Calculated properties

We ran HSE on the (001) monoclinic Nb2CoSi2 surface [#12] (film thickness 15.9 Å) and found that its work function φ is 3.8 eV.
We ran GGA-PBEsol on an ultrathin sheet of PtV2Te6 and found that its work function φ is 4.8 eV.
We ran r²SCAN on the (100) tetragonal CaNiRuGe2 surface [#119] (film thickness 6.0 Å) and found that its work function φ is 4.2 eV.
When the (10-10) hexagonal Ti3Ir2NiGa3 surface [#189] (film thickness 18.4 Å) is calculated with GGA-PBEsol, the work function φ is 4.4 eV.
We ran GAM on the (11-20) hexagonal WMo2Ru3 surface [#187] (film thickness 4.1 Å) and found that its work function φ is 4.0 eV.
We ran r2SCAN+D3(BJ)-ATM on the (010) orthorhombic V4Pd surface [#69] (film thickness 8.5 Å) and found that its work function φ is 4.8 eV.
We ran N12 on a (11-20)-oriented film of CoPt2Ni2Si4 (about 8 Å thick, with ruthenium in place of the outermost cobalt) and found that its work function φ is 4.6 eV.
When the (110) tetragonal Sc2HfIr3 surface [#123] (film thickness 6.6 Å) is calculated with vdW-DF-cx, the work function φ is 3.9 eV.
When a (010)-oriented film of Ta3Al (ca. 10 Å thick, in the ordered crystal's own setting) is calculated with r²SCAN, the work function φ is 4.5 eV.
We ran HSE on a (10-10) film of Fe2Ge (about 11 Å thick, with Ni for the outermost Fe) (remark: doubtful) and found that its work function φ is 4.7 eV.
We ran r²SCAN on the (101) tetragonal Zr4PtGa surface [#124] (film thickness 8.4 Å) and found that its work function φ is 3.6 eV.
We ran HSE on a (010) film of MgNi5 (about 11 Å thick, with Pt for the outermost Ni) (remark: doubtful) and found that its work function φ is 5.2 eV.
When a (001)-oriented film of Mg2Pd4Sn3 (~9 Å thick ({0001} of the parent hexagonal lattice), outermost Sn replaced by Pb) is calculated with HSE12s, the work function φ is 4.4 eV.
When the (110) orthorhombic RuPd5GeSi2 surface [#38] (film thickness 5.2 Å) is calculated with HSE, the work function φ is 4.5 eV.
We ran r²SCAN on the (110) tetragonal Ca4ZnAl surface [#123] (film thickness 10.4 Å) and found that its work function φ is 3.0 eV.
When the (100) tetragonal Hf2RuSi2 surface [#127] (film thickness 18.8 Å) is calculated with r²SCAN, the work function φ is 4.1 eV.
We ran HISS+SOC on the (110) cubic HfPtNiIn surface [#216] (film thickness 4.5 Å) and found that its work function φ is 4.3 eV.
When the (110) surface of Ca5Zn4Ge [P4/mmm] (5.1 Å film) is calculated with r²SCAN, the work function φ is 2.7 eV.
We ran SOGGA on a (110)-oriented film of TiCo2Si (about 8 Å thick, with iron in place of the outermost cobalt) and found that its work function φ is 4.4 eV.
When the (11-20) surface of BaIr2PdGa4 [R-3m] (8.5 Å film) is calculated with HSE, the work function φ is 3.9 eV.
When the (100) orthorhombic GaAlAs2 surface [#44] (film thickness 7.4 Å) is calculated with GGA-PBEsol, the work function φ is 5.4 eV.
When an ultrathin sheet of rhombohedral VSb3Se8 [#166] (thickness 1 layer) is calculated with r2SCAN+D3(BJ), the work function φ is 5.6 eV.
We ran r2SCAN+SOC on the (100) surface of PdAu4Ag4 [I4/mmm] (8.6 Å film) and found that its work function φ is 4.6 eV.
We ran LDA on a (110) film of Cs2TlMnCl6 (about 8 Å thick (on the ordered crystal's own axes), with Br for the outermost Cl) and found that its work function φ is 5.3 eV.